Calculated properties

When K3NpO2F5 (No. 88) is calculated with DFT-r2SCAN, the ΔEf is -3.20 eV/atom.